Computed values

Formula, Symmetry, Case, Method, Remark, net spin magnetisation per cell [μ_B], Largest local magnetic moment (spin contribution) [μ_B]
rhombohedral Sr2AsCl, #166, "neutral arsenic interstitial (As_i), 28 atoms/cell", DFT-LDA, -, 1, 0.330
InPb2I5, Fmmm, "neutral I vacancy (14-fold site), 32-atom cell", DFT (PBEsol), doubtful, 0.259, 0.034
orthorhombic Mg4STe3, #25, "arsenic substituting for sulfur (As_S), 1 in every 4 substituted", r2SCAN+D3(BJ)-ATM, -, 1, 0.445
orthorhombic InGeI3, #63, "lead substituting for indium (Pb_In), 1 in every 6 substituted", DFT (PBEsol), doubtful, 0.422, 0.038
Eu2CoS2Te2O14, P-1, "Cl substituting for O (site 7 of 7), 1 in 28", DFT (PBEsol), doubtful, 30.62, 6.352
cubic ZrBaO3, -, "chromium substituting for zirconium (Cr_Zr), 1 in every 8 substituted", DFT (PBEsol), -, 2, 1.746
ZrGe2N4, Cc, "V substituting for Zr, 1 in 4", DFT-LDA, -, 0.979, 0.960
hexagonal Na3TeH, #194, "antimony substituting for tellurium (Sb_Te), 1 in every 6 substituted", DFT (PBEsol), -, 1, 0.236